DFT results

## CsGdMo2O8 (space group P2/c, No. 13)
r2SCAN results
vibrational free energy at 50 K: 65 meV per atom
vibrational free energy at 100 K: 62 meV per atom
vibrational free energy at 200 K: 47 meV per atom
vibrational free energy at 298 K: 25 meV per atom
vibrational free energy at 600 K: -78 meV per atom
vibrational free energy at 1000 K: -270 meV per atom

## brannerite-type MgV2O6 (space group C2/m)
r2SCAN results
vibrational free energy at 50 K: 77 meV per atom
vibrational free energy at 100 K: 76 meV per atom
vibrational free energy at 200 K: 69 meV per atom
vibrational free energy at 298 K: 54 meV per atom
vibrational free energy at 600 K: -24 meV per atom
vibrational free energy at 1000 K: -181 meV per atom

## CaLaAl3O7 (space group Cmm2, No. 35)
r2SCAN results
vibrational free energy at 50 K: 77 meV per atom
vibrational free energy at 100 K: 76 meV per atom
vibrational free energy at 200 K: 67 meV per atom
vibrational free energy at 298 K: 52 meV per atom
vibrational free energy at 600 K: -27 meV per atom
vibrational free energy at 1000 K: -187 meV per atom

## CsRb2TlCl4 (space group P2/m, No. 10)
r2SCAN+rVV10 results
vibrational free energy at 50 K: 14 meV per atom
vibrational free energy at 100 K: 4 meV per atom
vibrational free energy at 200 K: -31 meV per atom
vibrational free energy at 298 K: -78 meV per atom
vibrational free energy at 600 K: -266 meV per atom
vibrational free energy at 1000 K: -576 meV per atom

## Ta5AuS (space group F-43m, No. 216)
r2SCAN results
vibrational free energy at 50 K: 28 meV per atom
vibrational free energy at 100 K: 24 meV per atom
vibrational free energy at 200 K: 3 meV per atom
vibrational free energy at 298 K: -29 meV per atom
vibrational free energy at 600 K: -171 meV per atom
vibrational free energy at 1000 K: -418 meV per atom

## SnIrS (space group P21/c, No. 14)
r2SCAN results
vibrational free energy at 50 K: 35 meV per atom
vibrational free energy at 100 K: 32 meV per atom
vibrational free energy at 200 K: 15 meV per atom
vibrational free energy at 298 K: -12 meV per atom
vibrational free energy at 600 K: -137 meV per atom
vibrational free energy at 1000 K: -362 meV per atom

## tetragonal Cr5Si3
r2SCAN results
vibrational free energy at 50 K: 51 meV per atom
vibrational free energy at 100 K: 50 meV per atom
vibrational free energy at 200 K: 41 meV per atom
vibrational free energy at 298 K: 23 meV per atom
vibrational free energy at 600 K: -71 meV per atom
vibrational free energy at 1000 K: -255 meV per atom

## NdAuGe (space group P63mc, No. 186)
r2SCAN results
vibrational free energy at 50 K: 19 meV per atom
vibrational free energy at 100 K: 12 meV per atom
vibrational free energy at 200 K: -16 meV per atom
vibrational free energy at 298 K: -56 meV per atom
vibrational free energy at 600 K: -223 meV per atom
vibrational free energy at 1000 K: -504 meV per atom

## KAgO (space group I4/mmm, No. 139)
r2SCAN results
vibrational free energy at 50 K: 38 meV per atom
vibrational free energy at 100 K: 33 meV per atom
vibrational free energy at 200 K: 13 meV per atom
vibrational free energy at 298 K: -17 meV per atom
vibrational free energy at 600 K: -150 meV per atom
vibrational free energy at 1000 K: -385 meV per atom

## Rb2O2 (dirubidium peroxide) (space group Immm, No. 71)
r2SCAN results
vibrational free energy at 50 K: 37 meV per atom
vibrational free energy at 100 K: 32 meV per atom
vibrational free energy at 200 K: 11 meV per atom
vibrational free energy at 298 K: -21 meV per atom
vibrational free energy at 600 K: -159 meV per atom
vibrational free energy at 1000 K: -400 meV per atom

## monazite praseodymium(III) phosphate
r2SCAN results
vibrational free energy at 50 K: 87 meV per atom
vibrational free energy at 100 K: 85 meV per atom
vibrational free energy at 200 K: 77 meV per atom
vibrational free energy at 298 K: 62 meV per atom
vibrational free energy at 600 K: -16 meV per atom
vibrational free energy at 1000 K: -171 meV per atom

## Ba2CuAsO (space group P21/m)
r2SCAN+rVV10 results
vibrational free energy at 50 K: 26 meV per atom
vibrational free energy at 100 K: 21 meV per atom
vibrational free energy at 200 K: -3 meV per atom
vibrational free energy at 298 K: -37 meV per atom
vibrational free energy at 600 K: -186 meV per atom
vibrational free energy at 1000 K: -444 meV per atom